First-principles data

reaction Al(EtCp)(CH3)* → Al(CH3)* + (EtCp)* on Al/Ru-terminated RuAl(110) by rev-vdW-DF2 => d(Al–C) at the transition state for the bond being cleaved 2.67 Å, magnitude of the imaginary vibrational wavenumber at the saddle point, slab kept rigid 101 cm^-1, Q_ads^TS (Bader, net) 0.18 e, ZPE correction to E_a,fwd -0.01 eV
reaction Al(N(CH3)2)(C2H5)2* → Al(N(CH3)2)(C2H5)* + C2H5* on Al-terminated D023-ZrAl3(110) by rev-vdW-DF2 => d(Al–C) at the transition state for the bond being cleaved 3.64 Å, magnitude of the imaginary vibrational wavenumber at the saddle point, slab kept rigid 88 cm^-1, Q_ads^TS (Bader, net) -1.29 e, ZPE correction to E_a,fwd -0.04 eV